Computed values

formula	space group	case	observed	theory	WF [eV]
FeRuIrGe	F-43m	(110) surface	-	r²SCAN	4.87
VMnP	P-62m, no. 189	(140)-oriented surface	-	r²SCAN+rVV10	4.24
Fe3AlTe2	P6_3/mmc, no. 194	(0001)-oriented surface	-	r²SCAN	4.69
KY2Au4	I4/mmm, no. 139	(001)-oriented surface	-	r²SCAN	1.23
La12RuIr6	R-3, no. 148	(10-11)-oriented surface	-	r²SCAN	2.61
Mn2Fe7Si3	P21/m	(10-2) surface	-	r²SCAN	4.54
Ti3BN	Cmcm, no. 63	(011)-oriented surface	-	GGA-PBEsol	3.77
Ba4CuZn3Si19	R3c, no. 161	(11-20)-oriented surface	-	r²SCAN	3.79
CsB2C4N	C2/c	(001) surface	-	r²SCAN+rVV10	1.53
Ta3B4	Immm, no. 71	(015)-oriented surface	-	r²SCAN	4.59
Y3O2	P63/mmc	(0001) surface	-	r²SCAN	2.16
Pr4Cu2Te3	C2/m	(20-3) surface	-	r²SCAN	3.06
Zr2Ge3	Pmmn, no. 59	(001)-oriented surface	-	r²SCAN	5.22
Tm3Pt3Ga8	Immm, no. 71	(031)-oriented surface	-	r²SCAN	3.94
NdAl3C3	P6_3/mmc, no. 194	(0001)-oriented surface	-	r²SCAN	2.01
TaZn2Al	P4/mmm, no. 123	(111)-oriented surface	-	r²SCAN	4.71
Li2MgNi2	R-3m, no. 166	(10-11)-oriented surface, without spin polarization	-	GGA-PBEsol	2.80
NaBa2Sc2Os6Si6	I4/mmm, no. 139	(001)-oriented surface	-	r²SCAN	2.53
Fe5Co2Al	Pmma, no. 51	(001)-oriented surface	-	r²SCAN	3.89
Sm4Re3Al5	Amm2, no. 38	(010)-oriented surface	-	r²SCAN	3.58
AlB2-type ScB2	P6/mmm	(0001) surface	ScB2 (P6/mmm): work function 2.9 eV (298 K)	r²SCAN	3.27
Mg2CuZn3	R-3m	(21-31) surface	-	r²SCAN	3.91
SrWN2	P6_3/mmc, no. 194	(10-13)-oriented surface	-	r²SCAN	2.10
Pt2Ge	P-3, no. 147	(02-21)-oriented surface	-	r²SCAN	5.11
NaLi3Rh2O6	C2/m, no. 12	(021)-oriented surface	-	r²SCAN	4.45
Pt2Zn	P-3m1, no. 164	(0001)-oriented surface	-	r²SCAN	5.12
NiAs-type PtSb	P63/mmc	(10-11) surface	-	r²SCAN	4.63
TaRu3	Pm-3m	(221) surface	-	r²SCAN	4.43
CsRuIrAs2	I-4m2	(001) surface	-	r²SCAN	0.81
LaW4B4	P4_2/n, no. 86	(310)-oriented surface	-	r²SCAN	4.06
ThCoGa	P4/nmm, no. 129	(001)-oriented surface	-	r²SCAN	2.52
HfZr2	Cmcm	(310) surface	-	r²SCAN	3.75